Computed values

| crystal | symmetry | theory | result |
|---|---|---|---|
| Ba2Gd(CO3)2F3 | Pbcn | r²SCAN | first moment of the normalized barium partial phonon density of states 104 cm-1; first moment of the normalized gadolinium partial phonon density of states 140 cm-1; first moment of the normalized carbon partial phonon density of states 1009 cm-1; first moment of the normalized oxygen partial phonon density of states 502 cm-1; first moment of the normalized fluorine partial phonon density of states 241 cm-1 |
| SrPtTeO6 | P312 | r²SCAN | first moment of the normalized strontium partial phonon density of states 132 cm-1; first moment of the normalized platinum partial phonon density of states 201 cm-1; first moment of the normalized tellurium partial phonon density of states 254 cm-1; first moment of the normalized oxygen partial phonon density of states 473 cm-1 |
| YAlTe2 | Pm | r2SCAN+rVV10 | first moment of the normalized yttrium partial phonon density of states 132 cm-1; first moment of the normalized aluminum partial phonon density of states 215 cm-1; first moment of the normalized tellurium partial phonon density of states 106 cm-1 |
| Nb4SiTe4 | Pbam | r2SCAN+rVV10 | first moment of the normalized niobium partial phonon density of states 198 cm-1; first moment of the normalized silicon partial phonon density of states 400 cm-1; first moment of the normalized tellurium partial phonon density of states 111 cm-1 |
| HfMoO4 | C2/m | r2SCAN+U | first moment of the normalized hafnium partial phonon density of states 151 cm-1; first moment of the normalized molybdenum partial phonon density of states 245 cm-1; first moment of the normalized oxygen partial phonon density of states 445 cm-1 |
| CaLaAuTe3 | Cmcm | r2SCAN+rVV10 | first moment of the normalized calcium partial phonon density of states 124 cm-1; first moment of the normalized lanthanum partial phonon density of states 102 cm-1; first moment of the normalized gold partial phonon density of states 52 cm-1; first moment of the normalized tellurium partial phonon density of states 98 cm-1 |
| ThSe2 (thorium diselenide) | Pnma | r2SCAN+rVV10 | first moment of the normalized thorium partial phonon density of states 90 cm-1; first moment of the normalized selenium partial phonon density of states 142 cm-1 |
| La2ZnTi2O8 | P-4m2 | r²SCAN | first moment of the normalized lanthanum partial phonon density of states 143 cm-1; first moment of the normalized zinc partial phonon density of states 157 cm-1; first moment of the normalized titanium partial phonon density of states 349 cm-1; first moment of the normalized oxygen partial phonon density of states 399 cm-1 |
| 2H-tantalum diselenide | P6_3/mmc | r2SCAN+rVV10 | first moment of the normalized tantalum partial phonon density of states 133 cm-1 |
| Ba5Sb4 | Cmce | r2SCAN+rVV10 | first moment of the normalized barium partial phonon density of states 76 cm-1; first moment of the normalized antimony partial phonon density of states 88 cm-1 |
| C2H2O4Pb (lead formate) | P2_12_12_1 | r2SCAN+rVV10 | first moment of the normalized lead partial phonon density of states 71 cm-1; first moment of the normalized hydrogen partial phonon density of states 1626 cm-1; first moment of the normalized carbon partial phonon density of states 899 cm-1; first moment of the normalized oxygen partial phonon density of states 448 cm-1 |
| Cs2PaCl6 | Fm-3m | r2SCAN+rVV10 | first moment of the normalized cesium partial phonon density of states 49 cm-1; first moment of the normalized protactinium partial phonon density of states 103 cm-1; first moment of the normalized chlorine partial phonon density of states 146 cm-1 |
| ZnNiTiO4 | Imma | r2SCAN+U | first moment of the normalized zinc partial phonon density of states 184 cm-1; first moment of the normalized nickel partial phonon density of states 228 cm-1; first moment of the normalized titanium partial phonon density of states 285 cm-1; first moment of the normalized oxygen partial phonon density of states 452 cm-1 |
| AgInW2O8 (silver indium tungstate) | P2/c | r²SCAN | first moment of the normalized silver partial phonon density of states 86 cm-1; first moment of the normalized indium partial phonon density of states 168 cm-1; first moment of the normalized tungsten partial phonon density of states 192 cm-1; first moment of the normalized oxygen partial phonon density of states 464 cm-1 |
| ScSi4B18C | C2/m | r²SCAN | first moment of the normalized scandium partial phonon density of states 140 cm-1; first moment of the normalized silicon partial phonon density of states 385 cm-1; first moment of the normalized boron partial phonon density of states 708 cm-1; first moment of the normalized carbon partial phonon density of states 734 cm-1 |
| LaBiSe3 | P2_1/m | r2SCAN+rVV10 | first moment of the normalized lanthanum partial phonon density of states 102 cm-1; first moment of the normalized bismuth partial phonon density of states 74 cm-1; first moment of the normalized selenium partial phonon density of states 124 cm-1 |
| Ca2Pd3Ge | R-3m | r²SCAN | first moment of the normalized calcium partial phonon density of states 164 cm-1; first moment of the normalized palladium partial phonon density of states 119 cm-1; first moment of the normalized germanium partial phonon density of states 146 cm-1 |
| B2 NdTl | - | r²SCAN | first moment of the normalized neodymium partial phonon density of states 86 cm-1; first moment of the normalized thallium partial phonon density of states 60 cm-1 |
| Zn3GaAlSe6 | R3 | r²SCAN | first moment of the normalized zinc partial phonon density of states 145 cm-1; first moment of the normalized gallium partial phonon density of states 176 cm-1; first moment of the normalized aluminum partial phonon density of states 307 cm-1; first moment of the normalized selenium partial phonon density of states 154 cm-1 |
| Ba5LaO6 | C2/m | r²SCAN | mean vibrational frequency 173 cm-1; θ_D (from mean phonon frequency) 333 K; largest phonon band gap 12 cm-1; vibrational zero-point energy 32.3 meV/atom; gravimetric heat capacity at constant volume (298 K) 0.303 J g⁻¹ K⁻¹ |
| MgVSi2O6 | C2/c | r2SCAN+U | first moment of the normalized magnesium partial phonon density of states 311 cm-1; first moment of the normalized vanadium partial phonon density of states 267 cm-1; first moment of the normalized silicon partial phonon density of states 592 cm-1; first moment of the normalized oxygen partial phonon density of states 519 cm-1 |
| Ca9O2F14 | P-3 | r²SCAN | first moment of the normalized calcium partial phonon density of states 232 cm-1; first moment of the normalized oxygen partial phonon density of states 439 cm-1; first moment of the normalized fluorine partial phonon density of states 254 cm-1 |
| ZnV3O7 | P-1 | r2SCAN+U | first moment of the normalized zinc partial phonon density of states 176 cm-1; first moment of the normalized vanadium partial phonon density of states 275 cm-1; first moment of the normalized oxygen partial phonon density of states 458 cm-1 |
| BiCuO2 | P21/m | r2SCAN+rVV10 | first moment of the normalized bismuth partial phonon density of states 105 cm-1; first moment of the normalized copper partial phonon density of states 174 cm-1; first moment of the normalized oxygen partial phonon density of states 398 cm-1 |
| Cs2AsOF5 | I4mm | r²SCAN | first moment of the normalized cesium partial phonon density of states 60 cm-1; first moment of the normalized arsenic partial phonon density of states 322 cm-1; first moment of the normalized oxygen partial phonon density of states 445 cm-1; first moment of the normalized fluorine partial phonon density of states 311 cm-1 |
| SrMgSe2 | R-3m | r2SCAN+rVV10 | first moment of the normalized strontium partial phonon density of states 124 cm-1; first moment of the normalized magnesium partial phonon density of states 181 cm-1; first moment of the normalized selenium partial phonon density of states 130 cm-1 |
| Pr2ZrS5 | Pnma | r²SCAN | first moment of the normalized praseodymium partial phonon density of states 114 cm-1; first moment of the normalized zirconium partial phonon density of states 165 cm-1; first moment of the normalized sulfur partial phonon density of states 238 cm-1 |
| Mn2As (dimanganese arsenide) | P4/nmm | r²SCAN | first moment of the normalized manganese partial phonon density of states 158 cm-1; first moment of the normalized arsenic partial phonon density of states 162 cm-1 |
| M′-neodymium tantalate | - | r²SCAN | first moment of the normalized neodymium partial phonon density of states 149 cm-1; first moment of the normalized tantalum partial phonon density of states 185 cm-1; first moment of the normalized oxygen partial phonon density of states 448 cm-1 |
| MgTe (magnesium telluride) | Pmmn | r2SCAN+rVV10 | first moment of the normalized magnesium partial phonon density of states 224 cm-1; first moment of the normalized tellurium partial phonon density of states 89 cm-1 |
| L21 Ru2MnGa | - | r²SCAN | first moment of the normalized ruthenium partial phonon density of states 179 cm-1; first moment of the normalized manganese partial phonon density of states 236 cm-1; first moment of the normalized gallium partial phonon density of states 199 cm-1 |
| LiTi3S6 | P-3m1 | r2SCAN+rVV10 | first moment of the normalized lithium partial phonon density of states 284 cm-1; first moment of the normalized titanium partial phonon density of states 196 cm-1; first moment of the normalized sulfur partial phonon density of states 258 cm-1 |